Calculated properties

Q: What does rev-vdW-DF2 give for an ordered monolayer of the thiol C18H38S (R-SH → RS* + H*, R = octadecyl, H* on a surface anion) on bare (110)-oriented RuO<sub>2</sub> surface (2.55 molecules/nm², 1 per cell) (remark: this kind of calculation missed its lab check; r2SCAN+rVV10's magnetism here may be an artefact; such changes were mostly too negative; without spin, though the layer may be magnetic)?
A: The work function change upon coating is -0.74 eV.

Q: What does HSE06 on r2SCAN geometries give for an O atom (bonded to 3 In and 1 Ga; 3.34 Å from the defect) at an O vacancy with one H 2.6 Å away (charge -1; as H on metal; the missing O was bonded to 2 In and 2 Zn; the metals nearest to the vacant site are In at 1.6 Å, In at 1.9 Å, Zn at 2.6 Å, Zn at 2.7 Å and Zn at 2.9 Å) in amorphous oxide with a metal composition of In:Ga:Zn = 5:1:6 (remark: such values missed their lab check; a learned potential made the glass; it may ionize in a larger cell; metals trap two of the electrons, and in HSE06 such forms are almost never as stable as charge +1; the sign means little, as η is near 1)?
A: The nuclear quadrupole coupling constant C_Q of ¹⁷O is 3.12 MHz.

Q: What does r2SCAN+rVV10 give for the band of the symmetric Pt-O stretch of O bonded to three Pt (mixed with the Pt-O stretch of O bonded to Pt and Ru; one mode per cell) at the reacting site after the step RuO4 → RuO3* + O* on pristine Pt(111) (lateral cell size 1.1 nm²) (remark: such values missed their lab check in r2SCAN+rVV10; the product may have lower forms)?
A: The harmonic vibrational frequency is 452 cm^-1.

Q: What does HISS + one-dimensional multiphonon theory with HSE06 coupling give for Hg on the Ti site (Hg<sub>Ti</sub>) in rutile TiO<sub>2</sub> (total magnetization (μB): 0 for q = +2, 1 for q = +1) (remark: one charge is never the lowest (negative U); depends on the cell's size; the host also self-traps holes; other routes probably dominate; such values missed their lab check badly, and real capture can be far faster)?
A: The direct multiphonon hole capture cross-section at 300 K, charge state +1 is 4.1e-17 cm².

Q: What does r2SCAN+rVV10 give for (Zn, Ti)-codoped w-GaN with Zn on 8.33% and Ti on 8.33% of cation sites (biaxially strained (+2%) (0001) film, single Ga<sub>40</sub>Zn<sub>4</sub>Ti<sub>4</sub>N<sub>48</sub> SQS, coherent polarization reversal through the layered hexagonal phase)?
A: The volume per cation at the transition state is 22.08 Å^3, the axial ratio c/a at the transition state is 1.472 and the computed band gap (at the transition state) is 1.89 eV.

Task: estimate the PBEsol result for rock-salt MgO with 2 Zn for Mg in 16 formula units (one quasi-random cell, stress-free, space group Fmmm, pseudocubic axes a ≤ b ≤ c) (remark: the same calculation in r2SCAN+rVV10 missed its lab check).
Answer: soft phonon frequency for polarization along a 372 cm^-1, polar soft-mode frequency ω<sub>SM</sub> along b 369 cm^-1, c-axis soft-mode frequency 369 cm^-1, relative weight of the soft mode in the phonon part of the permittivity (E ∥ a) 0.29, Δε<sub>soft</sub>/ε<sub>ion</sub> along b 0.15 and proportion of the ionic dielectric response along c arising from the soft phonon 0.15

Q: What does DLPNO-CCSD(T)/CBS//B3LYP-D4 plus ωB97M-V/SMD solvation with no outer waters give for the aqueous-phase reaction [Sn(NH<sub>2</sub>OH)(H<sub>2</sub>O)<sub>4</sub>]²⁺ + NH<sub>2</sub>OH → [Sn(NH<sub>2</sub>OH)<sub>2</sub>(H<sub>2</sub>O)<sub>2</sub>]²⁺ + 2 H<sub>2</sub>O (ligand, in any protonation state: hydroxylamine) (remark: the same calculation in ωB97M-V/SMD missed its lab check; the method's mean absolute error on like measurements is 9.5 log units)?
A: The log stability constant (log₁₀ K) at 25 °C is 4.7.

Task: estimate the PBEsol ΔSCF on HSE06 geometries result for a Si atom (bonded to 1 H at 1.46 Å, 2 O at 1.61 to 1.66 Å and 1 N at 1.73 Å; bonded to the added H; 1.8 Å into the amorphous SiO2 from the interface at the Si face (0001) of 4H-SiC) at an O vacancy with added 2 H (charge +2; 1.3 Å into the amorphous SiO2 from the interface at the Si face (0001) of 4H-SiC) in a stack of nitrogen-containing SiO<sub>2</sub> on the ±(0001) surfaces of 4H-SiC (remark: atoms' shifts narrowly missed their lab check; one small model of the interface; the frozen core made Si's shifts 12% too large in test molecules; includes this model's interface dipole).
Answer: ΔE<sub>B</sub>(Si 2p) relative to the mean E<sub>B</sub> inside the 4H-SiC without the defect 1.73 eV, Si 2p initial-state shift with respect to the average binding energy in the interior of the 4H-SiC without the defect 0.79 eV and final-state contribution to the Si 2p core-level shift relative to the mean line inside defect-free 4H-SiC 0.94 eV